Calculated properties

compound, case, functional, remark, result
"thermal ALD of CuAl2 on Al/Cu-terminated θ-CuAl2(101) from Cu(P(CH3)3)(acac), then AlCl3, then H2", "doses: 10 Pa for 2 s then 100 Pa for 10 s then 100 Pa for 10 s, with 5 s purges, acac: acetylacetonate", a mean-field microkinetic model on r²SCAN+rVV10//rev-vdW-DF2 (worse than guessing on published processes), "this model missed its lab check; growth from the precursor alone may be false; the precursor already loosens a ligand as it lands; the model has no sink for the precursor's carbon, so any that stays limits growth; saturation is unsure, as dense layers rebuild the surface; no growth of CuAl2, with solid Al2O3 favoured; that may be false, as this functional puts deposition too far uphill", net growth per cycle (GPC) of Al at 100 °C 0.00 atoms/nm²; net growth per cycle (GPC) of Cu at 100 °C 0.00 atoms/nm²
"thermal ALD of NiAl on Al-terminated NiAl(100) from Ni(EtCp)2, then Al(CH3)3, then H2", "doses: 10 Pa for 2 s then 100 Pa for 10 s then 100 Pa for 10 s, with 5 s purges", a mean-field microkinetic model on rev-vdW-DF2 (worse than guessing on published processes), "this model missed its lab check; the model has no sink for the precursor's carbon, so any that stays limits growth; no growth of NiAl, with solid C favoured; that may be false, as this functional puts deposition too far uphill", net growth per cycle (GPC) of Al at 200 °C 0.00 atoms/nm²; net growth per cycle (GPC) of Ni at 200 °C 0.00 atoms/nm²; net growth per cycle (GPC) of Al at 300 °C 0.00 atoms/nm²; net growth per cycle (GPC) of Ni at 300 °C 0.00 atoms/nm²
"thermal ALD sequence of RuH2(PF3)4 followed by Al(CH3CH(CH2)CH3)3 for RuAl growth on (100)-oriented, Al-terminated RuAl", "doses: 10 Pa for 2 s then 100 Pa for 10 s, with 5 s purges", a mean-field microkinetic model on rev-vdW-DF2 (worse than guessing on published processes), "this model missed its lab check; growth from the precursor alone may be false; the cycles deposit an excess of the co-reactant's metal, with solid AlP favoured; the co-reactant alone keeps depositing its own metal", net growth per cycle (GPC) of Al at 200 °C 3.7 atoms/nm²
"thermal ALD of Ni2Al3 on Al-terminated Ni2Al3(10-11) from Ni(Me-amd)2, then Al(CH3CH(CH2)CH3)3", "doses: 10 Pa for 2 s then 100 Pa for 10 s, with 5 s purges, Me-amd: N,N'-dimethylacetamidinate", a mean-field microkinetic model on rev-vdW-DF2 (worse than guessing on published processes), "this model missed its lab check; growth from the precursor alone may be false; the precursor already loosens a ligand as it lands; the model has no sink for the precursor's carbon, so any that stays limits growth; saturation is unsure, as dense layers rebuild the surface; by-products leave only because the model's crowding weakens their binding; growth, off the film's composition, with solid C favoured; the co-reactant alone keeps depositing its own metal; not yet steady", net growth per cycle (GPC) of Al at 300 °C 0.00 atoms/nm²; net growth per cycle (GPC) of Ni at 300 °C 0.92 atoms/nm²
"thermal ALD of CuAl on Al/Cu-terminated η2-CuAl(001) (axes b < c < a) from Cu(P(CH3)3)(acac), then Al(CH3)2Cl, then H2", "doses: 10 Pa for 2 s then 100 Pa for 10 s then 100 Pa for 10 s, with 5 s purges, acac: acetylacetonate", a mean-field microkinetic model on r²SCAN+rVV10//rev-vdW-DF2 (worse than guessing on published processes), "this model missed its lab check; growth from the precursor alone may be false; the model has no sink for the precursor's carbon, so any that stays limits growth; saturation is unsure, as dense layers rebuild the surface; the cycles deposit an excess of the co-reactant's metal, with solid Al2O3 favoured; the co-reactant alone keeps depositing its own metal", net growth per cycle (GPC) of Al at 400 °C 94 atoms/nm²; net growth per cycle (GPC) of Cu at 400 °C 0.00 atoms/nm²
"thermal ALD of ZrAl3 on Al-terminated D023 ZrAl3(110) by sequential exposure to ZrI4, Al(CH3)2Cl and H2", "doses: 10 Pa for 2 s then 100 Pa for 10 s then 100 Pa for 10 s, with 5 s purges", a mean-field microkinetic model on r²SCAN+rVV10//rev-vdW-DF2 (worse than guessing on published processes), "this model missed its lab check; saturation is unsure, as dense layers rebuild the surface; growth, with solid ZrC favoured; the amount may depend on the film's assumed reach; the co-reactant alone keeps depositing its own metal", net growth per cycle (GPC) of Al at 300 °C 3.0 atoms/nm²; net growth per cycle (GPC) of Zr at 300 °C 1.0 atoms/nm²
"thermal ALD of Al3Sc on Al/Sc-terminated Al3Sc(111) from ScI3, then Al(CH3)3", "doses: 10 Pa for 2 s then 100 Pa for 10 s, with 5 s purges", a mean-field microkinetic model on optB88-vdW//rev-vdW-DF2 (worse than guessing on published processes), "this model missed its lab check; saturation is unsure, as dense layers rebuild the surface; no growth of Al3Sc, with solid C favoured; that may be false, as this functional puts deposition too far uphill; the co-reactant alone keeps depositing its own metal; not yet steady", net growth per cycle (GPC) of Al at 400 °C 0.82 atoms/nm²
thermal ALD of Al3Ta on Al-terminated Al3Ta(110) using TaCl5 followed by AlH3(N(CH3)3), "doses: 10 Pa for 2 s then 100 Pa for 10 s, with 5 s purges", a mean-field microkinetic model on r²SCAN+rVV10//rev-vdW-DF2 (worse than guessing on published processes), "this model missed its lab check; some by-products' volatility is assumed; saturation is unsure, as dense layers rebuild the surface; no growth of Al3Ta; that may be false, as this functional puts deposition too far uphill; the amount may depend on the film's assumed reach; the co-reactant alone keeps depositing its own metal", net growth per cycle (GPC) of Al at 200 °C 0.29 atoms/nm²